{"compound": "reaction SiH2I2(g) → SiH2I(g) + I(g)", "method": "B2GP-PLYP-D3(BJ)//ωB97X-D3(BJ)", "remark": "not checked against measurements", "bond dissociation energy at 0 K [eV]": 3.04}
{"compound": "the gas-phase dissociation Al(nPr)Cl2 → Al(nPr)Cl + Cl", "method": "PBE0-D3(BJ)//ωB97X-D3(BJ)", "remark": "not checked against measurements", "bond dissociation energy at 0 K [eV]": 4.96}
{"compound": "Mo(CO)5(OH2) → Mo(CO)5 + H2O (gas phase)", "method": "ωB97M-V//ωB97X-D3(BJ)", "remark": "not checked against measurements", "bond dissociation energy at 0 K [eV]": 0.75}
{"compound": "gas-phase dissociation Ta(O)H(OiPr)2 → TaH(OiPr)2 + O", "method": "B2GP-PLYP-D3(BJ)//ωB97X-D3(BJ)", "remark": "not checked against measurements; a ground state's spin is unsure", "bond dissociation energy at 0 K [eV]": 8.61}
{"compound": "unimolecular gas-phase decomposition of Zn(SiH3) to Zn + SiH3", "method": "r2SCAN-D4//ωB97X-D3(BJ)", "remark": "not checked against measurements", "bond dissociation energy at 0 K [eV]": 0.69}
{"compound": "reaction BClI(g) → BCl(g) + I(g)", "method": "B2GP-PLYP-D3(BJ)//ωB97X-D3(BJ)", "remark": "not checked against measurements", "bond dissociation energy at 0 K [eV]": 1.97}
{"compound": "the gas-phase dissociation WF3Cl3 → WF2Cl3 + F", "method": "CCSD(T)//ωB97X-D3(BJ)", "remark": "not checked against measurements; some of this molecule's thresholds have a large triples correction", "bond dissociation energy at 0 K [eV]": 4.06}
{"compound": "reaction ZrFCl(g) → ZrCl(g) + F(g)", "method": "B2GP-PLYP-D3(BJ)//ωB97X-D3(BJ)", "remark": "not checked against measurements; a ground state's spin is unsure", "bond dissociation energy at 0 K [eV]": 6.89}
{"compound": "unimolecular gas-phase decomposition of C(OH) to C + OH", "method": "r2SCAN-D4//ωB97X-D3(BJ)", "remark": "not checked against measurements", "bond dissociation energy at 0 K [eV]": 5.56}
{"compound": "gas-phase dissociation BMe3(OH2) → BMe2(OH2) + CH3", "method": "CCSD(T)//ωB97X-D3(BJ)", "remark": "not checked against measurements", "bond dissociation energy at 0 K [eV]": 4.27}
{"compound": "gas-phase dissociation PtHMe3 → PtHMe2 + CH3", "method": "r2SCAN-D4//ωB97X-D3(BJ)", "remark": "not checked against measurements", "bond dissociation energy at 0 K [eV]": 1.67}
{"compound": "the gas-phase dissociation InMe(vinyl) → In(vinyl) + CH3", "method": "B2GP-PLYP-D3(BJ)//ωB97X-D3(BJ)", "remark": "not checked against measurements", "bond dissociation energy at 0 K [eV]": 0.96}
{"compound": "gas-phase dissociation AlH(NEtMe) → Al(NEtMe) + H", "method": "CCSD(T)//ωB97X-D3(BJ)", "remark": "not checked against measurements", "bond dissociation energy at 0 K [eV]": 1.75}
{"compound": "gas-phase dissociation SiMe3(tBu) → SiMe3 + tBu", "method": "B2GP-PLYP-D3(BJ)//ωB97X-D3(BJ)", "remark": "not checked against measurements", "bond dissociation energy at 0 K [eV]": 3.47}
{"compound": "gas-phase dissociation P(tBu)Cl2 → PCl2 + tBu", "method": "ωB97M-V//ωB97X-D3(BJ)", "remark": "not checked against measurements", "bond dissociation energy at 0 K [eV]": 2.79}
{"compound": "gas-phase dissociation Ti(C5Me5)(OMe)3 → Ti(OMe)3 + C5Me5", "method": "r2SCAN-D4//ωB97X-D3(BJ)", "remark": "not checked against measurements", "bond dissociation energy at 0 K [eV]": 2.96}